Computed values

compound; symmetry; case; method; volume [Å^3/atom]
W₂MoSe₆; P6̄m2; pressure: 0.5 GPa; r2SCAN+D3(BJ); 20.9
AgSi₂Sb₂As; Cc; -; GGA-PBEsol; 25.9
KRuO₃; Pm3̄m; -; r2SCAN meta-GGA; 11.6
TiNb₁₅; Pm3̄m; -; r2SCAN meta-GGA; 18.0
TaV₇; I4/mmm; -; HSE06 hybrid DFT; 13.7
AuSbSe; C2/m; pressure: 2 GPa; MACE-MPA-0 (machine-learned potential); 25.5
MgZr₂Pt₉; P4/mmm; biaxial ε_∥ = +1%, (110) plane; PET-MAD-S 1.6 (machine-learned potential); 16.2
CoCu; R3̄m; pressure: 10 GPa; r2SCAN meta-GGA; 10.7